{"formula": "Sc2Cu2Zn3 intermetallic", "sg": "C2/m", "case": "(010)-oriented surface, Sc2Cu2Zn3-terminated, with Sc2Cu2Zn3 beneath", "xc": "r2SCAN", "E_vac − EF [eV]": 4.19}
{"formula": "pyrite-type palladium diantimonide", "case": "(111)-oriented surface, terminated by a half layer of Sb, with Sb beneath", "xc": "r2SCAN", "E_vac − EF [eV]": 4.52}
{"formula": "B2 RhTi", "sg": "Pm-3m", "case": "(100)-oriented surface, terminated by a half layer of Rh, with Ti beneath", "xc": "r2SCAN", "E_vac − EF [eV]": 4.10}
{"formula": "Y2Mg17 intermetallic", "sg": "R-3m", "case": "(01-12)-oriented surface, terminated by 3 Mg, with 3 Mg and 3 Mg beneath", "xc": "r2SCAN", "E_vac − EF [eV]": 3.50}